Computed values

With r2SCAN meta-GGA, we obtain for BaCu4Ga4 (#87) a resistivity times mean free path along worst axis of 52.6 ×10⁻¹⁶ Ω m².
Calculations on C24H32Cl4N8O2Pt (#2) with r2SCAN+rVV10 yield a theoretical band gap of 1.97 eV.
Calculations on Sb6O13 (P21/m) with r2SCAN meta-GGA yield an electron mass (at 12° from [101]) of 0.52 m_e, an electron mass (along b) of 0.57 m_e and an electron mass (at 7° from [10−1]) of 0.68 m_e.
Calculations on CaMgGa3 (I-4m2) with r2SCAN meta-GGA yield a volume of 20.6 Å³/atom.
With r2SCAN meta-GGA, we obtain for Zr2GaSb (#11) a mean Bader basin volume (Zr) of 16.7 Å³, a mean Bader basin volume (Ga) of 21.5 Å³ and a mean Bader basin volume (Sb) of 28.8 Å³.
Calculations on C12H30N2O7 (#146) with HSE06 hybrid DFT yield a theoretical least direct gap of 6.65 eV and a theoretical band gap with spin-orbit coupling of 6.59 eV.
Calculations on Sr2Au4AlGe3 (P-4m2) with r2SCAN meta-GGA yield a states at the Fermi level per eV per atom of its element (Sr 4d) of 0.37, a states at the Fermi level per eV per atom of its element (Au 5d) of 0.12, a states at the Fermi level per eV per atom of its element (Al 3p) of 0.39, a states at the Fermi level per eV per atom of its element (Ge 4s) of 0.054 and a states at the Fermi level per eV per atom of its element (Ge 4p) of 0.47.
With r2SCAN+rVV10, we obtain for Ba6AuBi2I3 (#12) a field gradient Vzz (Bi) of 9.56 ×10²¹ V/m², a field gradient's asymmetry (Bi) of 0.03, a quadrupole coupling size (Bi) of 97.5 MHz and a highest NQR line (Bi) of 16.2 MHz.
Calculations on Ac2PtZn3 (#25) with r2SCAN meta-GGA yield an interband ε2 (0.5 eV) of 101, an interband ε2 (0.75 eV) of 80, an interband ε2 (1 eV) of 54, an interband ε2 (1.25 eV) of 37, an interband ε2 (1.5 eV) of 21 and an interband ε2 (2 eV) of 11.
With r2SCAN meta-GGA, we obtain for Ni5Pt7 (#2) a plasma frequency of 4.30 eV, a rms Fermi velocity of 3.19 ×10⁵ m/s, a resistivity times mean free path of 10.7 ×10⁻¹⁶ Ω m², a lowest plasma frequency of 4.01 eV, a highest plasma frequency of 4.58 eV and a resistivity times mean free path along best axis of 9.80 ×10⁻¹⁶ Ω m².
Calculations on Tl2AgBrCl3 (Amm2) with r2SCAN+rVV10 yield a volume of 31.0 Å³/atom.
With r2SCAN meta-GGA, we obtain for the 99Ru Mössbauer spectrum of Ru3Al2Sn (P4/mmm) a mean isomer shift against Ru metal of -0.53 mm/s.
With r2SCAN meta-GGA, we obtain for Zr2MnAu (#123) a width of hyperbolic range of 0.00 eV and a mean interband ε2 from 800 to 2500 nm of 30.
Calculations on CeNiPaS4 (#2) with r2SCAN meta-GGA yield a formation energy of -1.75 eV/atom.
With r2SCAN meta-GGA, we obtain for Zr6FeAl2H10 (#190) a net magnetic moment of 0.00 μB/atom.
With r2SCAN meta-GGA, we obtain for AgAu7Al2 (#139) a mean Bader basin volume (Ag) of 15.7 Å³, a mean Bader basin volume (Au) of 22.0 Å³ and a mean Bader basin volume (Al) of 5.5 Å³.
With r2SCAN meta-GGA, we obtain for Ni2PdSb (#59) a states at the Fermi level of 0.63 per eV per atom.
With r2SCAN meta-GGA, we obtain for SrPd3CuB (#191) an interband ε2 (3 eV) of 9.1 and an interband ε2 (5 eV) of 5.1.
Calculations on MnPt9Zn2 (P4/mmm) with r2SCAN meta-GGA yield a sizes of spin moments (with spin-orbit coupling, Mn) of 4.01 μB and a net spin moment (with spin-orbit coupling) of 4.04 μB per formula unit.
With r2SCAN+rVV10, we obtain for C9H11ClN2O (#2) a mean electron effective mass of 11.00 m_e.
Calculations on CsAs2Se4 (#2) with r2SCAN+rVV10 yield a band centre from the valence band top (filled shells, Se 4p) of -2.37 eV.
With r2SCAN meta-GGA, we obtain for Y2Ir5InSi2 (#127) a reflectance (450 nm) of 43 %, a reflectance (550 nm) of 55 %, a reflectance (633 nm) of 57 % and a reflectance (650 nm) of 58 %.
With r2SCAN+rVV10, we obtain for C8H10Cl2O4Pb2 (P21/c) a mean Bader charge (Pb) of 1.45 e, a mean Bader charge (H) of 0.02 e, a mean Bader charge (C) of 0.43 e, a mean Bader charge (O) of -1.29 e and a mean Bader charge (Cl) of -0.68 e.
Calculations on Ca2Mg3Ag2 (#12) with r2SCAN meta-GGA yield an electrons per atom (filled shells, Ag 4d) of 9.9 and a band centre from the Fermi level (filled shells, Ag 4d) of -5.27 eV.